Compound; Symmetry; Case; Functional; Calculated target G0W0 bandgap for the scissors-shifted spectrum [eV]
CsSnSbTe₃; P2₁/m; gap: G0W0, wavelength: 589, thickness: 500; G₀W₀@r²SCAN; 1.33